Relaxed structures from a DFT study of Mg on Ga's site at the Ga core of the 30° Shockley partial in GaSb (F-43m)

They can include metastable forms and reference structures, such as a clean host or a free molecule. Learned potentials proposed many of the starting structures, and made any amorphous part.

The defect in the dipole's cell (Ga287MgSb288), relaxed in r2SCAN:
576
Lattice="23.1983 -21.2788 1.0439 21.9976 21.2788 -0.9209 0 0 17.3492" pbc="T T T"
Sb 13.515 10.187 -0.4
Ga 31.076 11.063 -0.313
Sb 18.605 6.637 -0.202
Sb 26.131 6.621 -0.167
Ga 21.116 7.512 -0.167
Ga 28.628 7.5 -0.223
Sb 21.086 10.168 -0.183
Sb 28.593 10.153 -0.229
Ga 16.046 11.046 -0.248
Ga 23.592 11.046 -0.176
Sb 16.075 13.703 -0.221
Ga 26.093 14.588 -0.169
Ga 18.673 3.984 -0.129
Ga 26.206 3.968 -0.107
Sb 23.593 13.704 -0.139
Ga 18.593 14.595 -0.147
Sb 26.122 17.245 -0.088
Ga 23.831 0.43 0.05
Sb 18.69 17.255 -0.038
Ga 21.2 18.153 -0.019
Sb 14.018 -0.481 0.148
Ga 16.461 0.451 0.057
Ga 14.035 -3.143 0.304
Ga 29.05 -3.1 0.264
Sb 34.246 -3.867 0.401
Ga 11.609 -6.828 0.502
Ga 34.218 -6.551 0.514
Sb 11.627 -4.214 0.507
Sb 9.079 -7.583 0.638
Ga 6.609 -3.13 0.77
Ga 36.819 -3.053 0.931
Sb 6.652 -0.452 0.932
Ga 4.215 0.483 1.047
Sb 44.604 -0.457 1.188
Ga 42.126 0.447 1.253
Sb 4.567 3.124 1.305
Sb 36.958 -0.396 1.421
Ga 7.122 3.993 1.372
Sb 7.181 6.654 1.476
Ga 37.318 4.073 1.646
Sb 37.354 6.707 1.674
Ga 9.718 7.506 1.688
Ga 12.259 11.104 1.744
Sb 12.36 3.046 1.828
Sb 34.839 3.214 1.832
Ga 32.362 7.566 1.805
Sb 32.341 10.204 1.83
Ga 14.866 3.979 1.945
Sb 14.811 6.638 1.856
Sb 29.889 6.63 1.937
Sb 17.315 10.168 1.932
Ga 27.342 11.035 1.947
Sb 10.368 -0.673 2.003
Ga 29.953 3.973 2.005
Sb 22.375 6.624 2.01
Ga 17.331 7.511 1.954
Ga 24.877 7.502 2.002
Sb 24.844 10.157 1.988
Ga 19.828 11.051 1.985
Sb 19.844 13.71 2.024
Sb 27.333 13.687 1.98
Ga 22.353 14.594 2.043
Sb 32.531 -0.439 2.13
Sb 19.943 3.09 2.063
Sb 27.465 3.086 2.066
Ga 22.445 3.97 2.075
Sb 22.418 17.253 2.141
Ga 24.919 18.152 2.113
Sb 25.132 -0.454 2.21
Ga 20.097 0.441 2.24
Ga 27.627 0.432 2.166
Sb 17.608 -0.448 2.287
Ga 12.735 0.44 2.261
Sb 20.269 -18.164 2.393
Ga 22.769 -17.264 2.353
Sb 22.837 -14.607 2.434
Ga 25.347 -13.722 2.442
Ga 22.829 -6.64 2.44
Sb 22.764 -3.985 2.37
Ga 17.75 -3.102 2.394
Ga 25.266 -3.106 2.374
Ga 17.851 -13.705 2.503
Sb 17.854 -11.055 2.527
Sb 25.371 -11.064 2.473
Ga 20.352 -10.174 2.477
Ga 27.887 -10.183 2.517
Sb 20.328 -7.521 2.458
Sb 27.879 -7.524 2.489
Ga 15.312 -6.661 2.538
Sb 15.27 -4.007 2.482
Sb 30.357 -3.977 2.465
Ga 32.876 -3.061 2.502
Ga 30.397 -6.637 2.565
Ga 10.338 -3.262 2.613
Sb 32.943 -11.093 2.679
Ga 12.849 -10.222 2.665
Sb 12.834 -7.579 2.695
Sb 35.479 -7.496 2.725
Ga 34.828 0.695 2.665
Ga 7.826 -6.715 2.824
Sb 7.844 -4.071 2.883
Ga 38.015 -6.655 2.974
Ga 8.112 0.456 2.992
Sb 38.07 -3.992 3.091
Ga 40.619 -3.129 3.169
Sb 3.055 -0.458 3.221
Ga 0.581 0.457 3.291
Sb 40.894 -0.471 3.41
Ga 38.422 0.388 3.528
Sb 8.432 3.071 3.527
Sb 38.542 3.084 3.75
Ga 10.999 3.888 3.92
Sb 10.995 6.578 3.889
Ga 36.11 7.564 3.861
Sb 13.517 10.182 3.943
Ga 33.632 4.164 3.991
Sb 33.591 6.773 3.985
Ga 13.515 7.504 3.999
Ga 31.093 11.054 4.023
Sb 18.602 6.622 4.136
Ga 28.637 7.513 4.111
Sb 28.599 10.165 4.107
Ga 16.041 11.058 4.084
Sb 16.061 13.724 4.115
Sb 16.15 3.091 4.158
Sb 31.213 3.085 4.159
Ga 18.668 3.968 4.212
Ga 26.207 3.968 4.229
Sb 26.142 6.624 4.168
Ga 21.111 7.506 4.172
Sb 21.09 10.163 4.154
Ga 23.596 11.046 4.161
Sb 23.608 13.705 4.197
Ga 18.584 14.596 4.195
Ga 26.111 14.593 4.167
Sb 26.169 17.253 4.247
Ga 31.285 0.402 4.309
Sb 23.714 3.088 4.254
Sb 18.645 17.256 4.3
Ga 21.163 18.151 4.317
Sb 28.81 -0.457 4.389
Sb 21.393 -0.449 4.394
Ga 16.292 0.446 4.426
Ga 23.88 0.436 4.371
Sb 24.002 -18.158 4.516
Ga 26.522 -17.258 4.527
Ga 21.501 -3.102 4.526
Sb 13.791 -0.476 4.543
Ga 19.022 -17.272 4.578
Sb 26.598 -14.602 4.615
Ga 21.585 -13.723 4.611
Sb 21.6 -11.065 4.642
Ga 24.107 -10.182 4.638
Sb 24.089 -7.526 4.617
Ga 19.074 -6.644 4.628
Ga 26.6 -6.649 4.642
Sb 19.011 -3.99 4.56
Sb 26.543 -3.994 4.561
Ga 14.008 -3.125 4.645
Ga 29.055 -3.104 4.599
Sb 19.086 -14.614 4.653
Ga 29.121 -13.721 4.678
Sb 29.159 -11.057 4.7
Ga 16.604 -10.181 4.706
Sb 16.581 -7.532 4.693
Sb 14.118 -11.082 4.803
Ga 31.685 -10.174 4.821
Sb 31.7 -7.498 4.761
Ga 11.546 -6.651 4.848
Sb 34.247 -3.879 4.754
Ga 34.224 -6.564 4.858
Sb 11.522 -3.98 4.861
Sb 9.072 -7.576 4.977
Ga 6.676 -3.142 5.101
Ga 36.818 -3.085 5.248
Sb 6.919 -0.476 5.209
Ga 34.9 0.693 5.181
Ga 4.419 0.455 5.338
Sb 44.512 -0.458 5.558
Ga 42.03 0.445 5.648
Sb 4.597 3.113 5.632
Sb 37.183 -0.468 5.715
Ga 7.138 3.984 5.691
Sb 7.192 6.648 5.801
Ga 37.346 4.055 5.931
Sb 37.365 6.694 6.003
Ga 9.724 7.503 6.019
Sb 34.875 3.193 6.084
Ga 12.257 11.102 6.084
Sb 12.32 3.027 6.185
Sb 14.798 6.619 6.2
Ga 32.356 7.569 6.188
Sb 32.339 10.207 6.188
Ga 14.846 3.953 6.29
Ga 29.944 3.978 6.307
Sb 22.377 6.625 6.347
Sb 29.882 6.635 6.277
Ga 17.323 7.497 6.286
Ga 24.879 7.501 6.336
Sb 17.313 10.155 6.255
Sb 24.842 10.155 6.327
Ga 19.827 11.044 6.318
Ga 27.34 11.031 6.288
Sb 27.327 13.682 6.326
Sb 32.746 -0.386 6.415
Sb 19.949 3.091 6.401
Sb 27.458 3.086 6.405
Ga 22.449 3.971 6.413
Sb 19.849 13.703 6.354
Ga 22.358 14.592 6.371
Ga 24.926 18.157 6.43
Ga 20.124 0.442 6.537
Ga 27.578 0.432 6.549
Sb 22.424 17.251 6.456
Sb 17.643 -0.453 6.558
Sb 25.096 -0.457 6.574
Sb 20.248 -18.167 6.736
Ga 22.755 -17.264 6.695
Sb 22.756 -3.989 6.707
Ga 17.753 -3.106 6.719
Ga 25.255 -3.11 6.703
Sb 22.828 -14.608 6.775
Ga 17.855 -13.707 6.835
Ga 25.338 -13.716 6.782
Sb 25.37 -11.058 6.81
Ga 20.351 -10.176 6.816
Sb 20.324 -7.523 6.8
Sb 27.887 -7.516 6.825
Ga 22.825 -6.643 6.779
Sb 15.274 -4.01 6.802
Sb 30.375 -3.958 6.799
Ga 32.898 -3.025 6.848
Ga 12.568 0.423 6.762
Sb 17.854 -11.057 6.866
Ga 27.888 -10.177 6.857
Ga 15.319 -6.664 6.863
Ga 30.408 -6.623 6.902
Sb 32.944 -11.097 7.016
Ga 12.847 -10.221 6.968
Sb 12.837 -7.581 6.96
Sb 35.471 -7.499 7.074
Ga 10.308 -3.258 7.14
Ga 7.819 -6.724 7.17
Ga 38.005 -6.655 7.326
Sb 7.82 -4.084 7.26
Sb 38.044 -3.991 7.427
Ga 40.588 -3.121 7.52
Sb 3.108 -0.451 7.48
Ga 7.939 0.481 7.498
Ga 0.63 0.456 7.569
Sb 10.291 -0.666 7.751
Sb 40.764 -0.454 7.809
Sb 8.393 3.092 7.884
Ga 38.27 0.47 7.979
Sb 38.509 3.134 8.101
Sb 10.983 6.582 8.231
Ga 36.109 7.565 8.188
Ga 10.976 3.898 8.27
Ga 33.649 3.998 8.31
Sb 33.627 6.658 8.311
Ga 13.508 7.503 8.338
Sb 13.514 10.178 8.28
Sb 28.593 10.153 8.446
Ga 16.048 11.032 8.41
Ga 31.075 11.066 8.361
Sb 16.081 13.686 8.431
Sb 16.169 3.089 8.495
Sb 31.179 3.112 8.486
Ga 18.673 3.984 8.547
Sb 18.605 6.637 8.475
Sb 26.131 6.622 8.509
Ga 21.115 7.512 8.509
Ga 28.626 7.501 8.453
Sb 21.085 10.168 8.495
Ga 23.592 11.046 8.499
Sb 23.593 13.704 8.538
Ga 18.594 14.593 8.521
Ga 26.092 14.588 8.506
Ga 31.414 0.467 8.568
Sb 23.71 3.084 8.595
Ga 26.205 3.968 8.569
Sb 26.123 17.245 8.588
Sb 18.678 17.253 8.614
Ga 21.191 18.15 8.638
Sb 21.34 -0.45 8.746
Sb 28.913 -0.449 8.686
Ga 23.831 0.43 8.725
Ga 16.461 0.452 8.732
Sb 24.011 -18.16 8.843
Sb 14.018 -0.48 8.824
Ga 19.015 -17.274 8.926
Ga 26.531 -17.262 8.851
Sb 26.601 -14.606 8.942
Sb 19 -3.987 8.9
Sb 26.53 -3.99 8.886
Ga 21.494 -3.103 8.865
Ga 29.034 -3.102 8.914
Sb 19.078 -14.614 8.994
Ga 21.579 -13.725 8.952
Ga 29.127 -13.734 9.008
Sb 21.601 -11.067 8.98
Sb 29.157 -11.068 9.035
Ga 16.593 -10.186 9.043
Ga 24.106 -10.183 8.976
Sb 16.566 -7.533 9.033
Sb 24.091 -7.526 8.952
Ga 19.06 -6.642 8.967
Ga 26.601 -6.647 8.975
Ga 14.036 -3.143 8.98
Sb 14.095 -11.064 9.137
Sb 31.692 -7.503 9.1
Sb 34.226 -3.875 9.105
Ga 31.681 -10.18 9.158
Ga 11.609 -6.826 9.178
Ga 34.213 -6.561 9.205
Sb 11.628 -4.213 9.184
Sb 9.078 -7.581 9.314
Ga 6.609 -3.129 9.446
Ga 36.799 -3.068 9.605
Sb 6.651 -0.451 9.607
Ga 4.214 0.481 9.721
Sb 44.594 -0.46 9.86
Ga 42.112 0.437 9.943
Sb 4.566 3.122 9.98
Ga 7.121 3.991 10.047
Sb 36.957 -0.417 10.129
Sb 7.179 6.65 10.151
Ga 37.315 4.056 10.306
Sb 37.353 6.695 10.34
Ga 9.716 7.502 10.362
Ga 12.254 11.106 10.419
Sb 12.36 3.047 10.504
Sb 34.837 3.195 10.51
Sb 14.81 6.639 10.534
Ga 32.362 7.565 10.474
Sb 32.341 10.204 10.501
Ga 14.866 3.98 10.621
Sb 29.889 6.631 10.611
Ga 17.329 7.519 10.628
Sb 17.309 10.177 10.606
Ga 27.341 11.036 10.623
Sb 10.367 -0.673 10.679
Sb 19.943 3.092 10.74
Sb 27.466 3.085 10.74
Ga 29.953 3.975 10.681
Sb 22.374 6.625 10.687
Ga 24.876 7.503 10.678
Sb 24.842 10.158 10.665
Ga 19.824 11.057 10.659
Sb 19.837 13.716 10.701
Sb 27.332 13.688 10.656
Ga 22.347 14.597 10.716
Sb 32.527 -0.454 10.811
Ga 27.628 0.43 10.842
Ga 22.446 3.971 10.751
Sb 22.403 17.255 10.81
Ga 24.908 18.151 10.784
Sb 25.133 -0.455 10.883
Ga 12.735 0.44 10.936
Ga 20.097 0.443 10.915
Ga 22.763 -17.269 11.027
Sb 22.765 -3.987 11.042
Ga 25.268 -3.108 11.043
Sb 17.609 -0.448 10.962
Sb 20.263 -18.171 11.068
Sb 22.832 -14.613 11.109
Ga 25.341 -13.728 11.116
Sb 25.363 -11.071 11.147
Sb 20.328 -7.522 11.131
Ga 22.829 -6.641 11.113
Sb 30.293 -3.995 11.115
Ga 17.753 -3.102 11.069
Ga 17.848 -13.71 11.176
Sb 17.853 -11.059 11.2
Ga 20.351 -10.177 11.15
Ga 27.877 -10.193 11.19
Sb 27.864 -7.536 11.16
Ga 15.314 -6.661 11.212
Ga 30.378 -6.652 11.239
Sb 15.272 -4.006 11.157
Ga 32.786 -3.091 11.174
Ga 12.85 -10.221 11.34
Ga 10.337 -3.261 11.289
Sb 32.94 -11.099 11.355
Sb 12.835 -7.579 11.37
Sb 35.48 -7.499 11.407
Ga 34.823 0.678 11.373
Ga 7.825 -6.714 11.5
Ga 38.03 -6.663 11.613
Sb 7.843 -4.071 11.56
Sb 38.082 -4.037 11.709
Ga 8.111 0.456 11.667
Ga 40.595 -3.152 11.817
Sb 3.05 -0.459 11.894
Ga 0.575 0.452 11.965
Sb 40.879 -0.488 12.09
Ga 38.418 0.408 12.248
Sb 8.432 3.071 12.202
Sb 38.55 3.102 12.415
Ga 36.114 7.559 12.53
Ga 10.998 3.889 12.595
Sb 10.995 6.579 12.564
Sb 13.516 10.188 12.618
Ga 33.63 4.172 12.658
Sb 33.591 6.779 12.654
Ga 13.514 7.51 12.675
Ga 31.094 11.053 12.696
Sb 16.15 3.092 12.833
Sb 31.214 3.086 12.832
Sb 18.598 6.63 12.813
Sb 26.143 6.623 12.843
Ga 21.109 7.51 12.847
Ga 28.638 7.514 12.786
Sb 21.085 10.168 12.829
Sb 28.599 10.166 12.781
Ga 23.592 11.05 12.836
Ga 16.038 11.076 12.761
Sb 16.049 13.74 12.791
Ga 26.106 14.594 12.842
Sb 23.715 3.087 12.929
Ga 18.666 3.974 12.888
Ga 26.209 3.967 12.904
Sb 23.602 13.709 12.872
Ga 18.572 14.607 12.87
Sb 26.16 17.254 12.92
Ga 23.882 0.435 13.046
Ga 31.289 0.402 12.988
Sb 18.628 17.267 12.973
Ga 21.147 18.148 12.989
Sb 28.813 -0.459 13.064
Sb 21.394 -0.45 13.069
Ga 16.293 0.447 13.101
Sb 23.996 -18.163 13.19
Ga 26.516 -17.264 13.201
Sb 19.016 -3.99 13.235
Sb 26.534 -3.995 13.237
Ga 21.507 -3.103 13.202
Sb 13.792 -0.475 13.218
Ga 19.026 -17.261 13.252
Sb 19.089 -14.605 13.328
Sb 26.59 -14.61 13.289
Ga 21.587 -13.719 13.286
Sb 21.601 -11.062 13.317
Ga 24.106 -10.182 13.313
Sb 24.087 -7.526 13.292
Ga 26.597 -6.651 13.317
Ga 19.076 -6.644 13.302
Ga 14.009 -3.124 13.32
Ga 29.042 -3.107 13.274
Ga 29.112 -13.733 13.353
Sb 29.144 -11.073 13.374
Ga 16.605 -10.181 13.379
Sb 16.583 -7.532 13.367
Sb 31.671 -7.533 13.432
Sb 34.116 -3.916 13.357
Sb 14.12 -11.086 13.475
Ga 31.666 -10.197 13.495
Ga 11.547 -6.652 13.523
Ga 34.169 -6.569 13.515
Sb 11.523 -3.981 13.535
Sb 9.072 -7.576 13.651
Ga 6.67 -3.142 13.775
Mg 36.728 -3.068 13.911
Sb 6.918 -0.476 13.883
Ga 34.933 0.716 13.89
Ga 4.418 0.454 14.011
Sb 44.51 -0.46 14.233
Ga 42.026 0.438 14.323
Sb 4.595 3.112 14.306
Ga 7.137 3.984 14.366
Sb 37.214 -0.394 14.455
Sb 7.192 6.648 14.476
Ga 37.348 4.055 14.604
Sb 37.366 6.695 14.676
Ga 9.725 7.506 14.694
Sb 34.866 3.219 14.759
Ga 12.256 11.124 14.753
Sb 12.321 3.029 14.86
Sb 14.798 6.623 14.875
Ga 32.357 7.57 14.86
Sb 17.306 10.17 14.936
Sb 32.34 10.208 14.861
Ga 14.846 3.956 14.966
Ga 29.946 3.978 14.98
Sb 22.377 6.626 15.02
Sb 29.883 6.635 14.95
Ga 17.32 7.509 14.964
Ga 24.879 7.502 15.009
Sb 24.841 10.156 15
Ga 27.34 11.031 14.962
Ga 19.822 11.05 14.994
Sb 19.841 13.71 15.028
Sb 27.326 13.682 14.999
Ga 22.351 14.596 15.048
Sb 32.757 -0.389 15.084
Sb 19.949 3.092 15.074
Sb 27.461 3.084 15.08
Ga 22.45 3.971 15.086
Sb 22.413 17.255 15.132
Ga 24.919 18.157 15.106
Sb 17.643 -0.453 15.232
Ga 20.124 0.442 15.211
Ga 27.58 0.429 15.223
Sb 25.098 -0.457 15.25
Sb 20.245 -18.168 15.409
Ga 22.75 -17.266 15.369
Sb 22.828 -14.608 15.449
Sb 22.762 -3.988 15.386
Ga 17.755 -3.106 15.393
Ga 25.263 -3.11 15.387
Ga 12.568 0.424 15.437
Ga 17.855 -13.702 15.509
Ga 25.337 -13.717 15.457
Sb 17.856 -11.053 15.541
Sb 25.368 -11.059 15.486
Ga 20.353 -10.173 15.492
Ga 27.884 -10.179 15.532
Sb 20.326 -7.52 15.476
Sb 27.882 -7.519 15.501
Ga 15.32 -6.665 15.537
Ga 22.827 -6.642 15.456
Sb 15.275 -4.011 15.476
Sb 30.348 -3.961 15.484
Ga 32.864 -3.041 15.481
Ga 12.85 -10.225 15.641
Sb 12.838 -7.584 15.634
Ga 30.402 -6.627 15.574
Sb 32.946 -11.094 15.689
Sb 35.477 -7.476 15.729
Ga 7.819 -6.725 15.844
Ga 10.306 -3.258 15.813
Sb 7.818 -4.085 15.933
Ga 38.018 -6.621 16.022
Sb 38.095 -3.977 16.15
Ga 40.599 -3.125 16.229
Sb 3.11 -0.451 16.155
Ga 0.632 0.457 16.241
Ga 7.939 0.482 16.172
Sb 10.29 -0.666 16.425
Sb 40.765 -0.449 16.492
Ga 38.294 0.552 16.648
Sb 8.393 3.093 16.559
Sb 38.526 3.19 16.793
Ga 10.977 3.9 16.945
Sb 10.985 6.585 16.906
Ga 36.112 7.565 16.863
Ga 33.643 4.014 16.984
Sb 33.626 6.67 16.988
Ga 13.508 7.51 17.011
Ga 31.417 0.464 17.223
Sb 16.169 3.089 17.168
Sb 31.18 3.111 17.16
Sb 23.71 3.084 17.269
Sb 21.34 -0.451 17.42
Sb 28.916 -0.448 17.364
Sb 24.011 -18.159 17.517
Ga 26.531 -17.261 17.525
Ga 21.494 -3.103 17.541
Ga 19.032 -17.25 17.6
Sb 26.603 -14.604 17.617
Ga 21.587 -13.714 17.627
Sb 24.095 -7.521 17.63
Ga 19.061 -6.642 17.642
Sb 19 -3.987 17.576
Sb 26.541 -3.986 17.577
Sb 19.088 -14.596 17.668
Ga 29.128 -13.731 17.683
Sb 21.606 -11.059 17.656
Sb 29.16 -11.064 17.709
Ga 16.594 -10.185 17.719
Ga 24.111 -10.177 17.652
Sb 16.566 -7.532 17.708
Ga 26.606 -6.642 17.654
Sb 14.096 -11.064 17.812
Ga 31.684 -10.174 17.829
Sb 31.697 -7.497 17.772
